DFT results

* LaGa (C2/c), Si substituting for Ga, 1 in 14: HSE density of states within about 0.4 eV of the Fermi level 0.697 states/eV per atom
* orthorhombic Hf₃Ni₄Si₄ (Immm), neutral Hf vacancy defect (12-fold site), 33-atom host supercell: HSE density of states within about 0.4 eV of the Fermi level 0.343 states/eV per atom
* YCu4Ga8 (C2/m), Co substituting for Cu, 1 in 8: r²SCAN density of states within about 0.4 eV of the Fermi level 0.282 states/eV per atom
* tetragonal Hf₄ZrCu (P4/mmm), Sc atom occupying a Zr lattice site, 1 out of 4: SOGGA density of states within about 0.4 eV of the Fermi level 1.070 states/eV per atom
* rhombohedral SrMo₆Se₈ (R-3), P atom occupying a Se lattice site (3-fold site), 1 out of 16: LDA density of states within about 0.4 eV of the Fermi level 0.419 states/eV per atom
* monoclinic Ba₂CaIn₂Sb₄ (C2/m), neutral Ba vacancy defect, 36-atom host supercell: LDA density of states within about 0.4 eV of the Fermi level 0.212 states/eV per atom
* tetragonal BaCu₆As₂ (P4/mmm), Ge atom occupying an As lattice site, 1 out of 8: rev-vdW-DF2 density of states within about 0.4 eV of the Fermi level 0.316 states/eV per atom
* alpha-titanium, substitutional Ga impurity, 5.56% Ga-doped: r²SCAN density of states within about 0.4 eV of the Fermi level 1.089 states/eV per atom